compound; symmetry; functional; remark; heat of formation [eV per atom]
Au2 Mg1 Zn1; P4/mmm, No. 123; DFT-LDA; -; -0.46
Hg4 S2 Se1 Te1; I4̄2m, No. 121; MACE-MPA-0 (machine-learned potential); -; -0.16
Ag2 Cd1 S4 Si1; I4̄2m, No. 121; r²SCAN+SOC; -; -0.58
Al2 In1 Mn1; I4/mmm, No. 139; PET-OMat-S (machine-learned potential); -; 0.05
As4 B2 Ga3 Sb1; Cm, No. 8; r2SCAN meta-GGA; -; -0.09
P4 S1 Se1; P1̄, No. 2; PET-MAD-S 1.6+D3(BJ) (machine-learned potential); -; -0.05
Fe4 Si3 Ti1; P4/mmm, No. 123; r²SCAN-L; -; -0.47
Hf2 O1 Se1; R3m, No. 160; DFT (PBEsol); -; -1.61
As2 Ga3 P1; I4/mmm, No. 139; HSE06 hybrid DFT; doubtful: it includes the strain energy of another functional's geometry; -0.01
Be1 C4 Mg1; Cmmm, No. 65; PET-MAD-S 1.6 (machine-learned potential); -; 0.49
Au3 C6 K1 Na2; C2/m, No. 12; WC; doubtful: it includes the strain energy of another functional's geometry; 0.32
defect chalcopyrite CdAl2S4; I-4; HSE06 hybrid DFT; doubtful: it includes the strain energy of another functional's geometry; -1.12